Q: What does HSE06 give for a cadmium-for-silicon substitution in β-Si3N4 (charge state 0, S = 1, approximately Cs symmetry)?
A: The spin population summed over all Cd atoms is 0.03 electrons, the spin population summed over all N atoms is 1.96 electrons and the spin population summed over all Si atoms is 0.01 electrons.

Task: estimate the r2SCAN on HSE06 geometries result for Cd on Ga's site next to Sn on Ga's site in wurtzite GaN (P63mc) (charge +1, spin 1/2, about Cs symmetry).
Answer: spin population summed over all Cd atoms 0.04 electrons, spin population summed over all Ga atoms -0.03 electrons, spin population summed over all N atoms 1.00 electrons and spin population summed over all Sn atoms 0.00 electrons